We ran PBEsol on the band of the rock of CH3 bonded to Si (mixed with the antisymmetric Si-C stretch of CH3 bonded to Si; the 3rd highest in wavenumber of 3 such; one mode per cell) at the reacting site before the step O-SiMe3* + BCl3 → O-BCl2* + SiMe3Cl (earlier: SiMe3(NMe2) binds at O-H and loses NMe2 as HNMe2) on α-cristobalite SiO2(101) with 4.9 single silanols per nm² (1.6 nm² cell) (remark: such values missed their lab check in r2SCAN+rVV10) and found that its harmonic wavenumber is 670 cm-1.